Calculated properties

We ran DFT (r2SCAN) on CGa2Ti6 in P4/mmm (remark: has imaginary modes) and found that its most imaginary phonon frequency is -21 cm-1 and its highest phonon frequency is 694 cm-1. When BaKO4V in Pnma is calculated with DFT (r2SCAN) (remark: has imaginary modes), the most imaginary phonon frequency is -14 cm-1, the highest phonon frequency is 912 cm-1 and the highest longitudinal phonon frequency at gamma is 910 cm-1. We ran DFT (r2SCAN) on F12Hg3NaRb4 in Im-3m (remark: has imaginary modes) and found that its most imaginary phonon frequency is -60 cm-1. We ran r2SCAN+U on AgCo2F8Zn in Cmmm (remark: has imaginary modes) and found that its most imaginary phonon frequency is -33 cm-1 and its highest phonon frequency is 511 cm-1.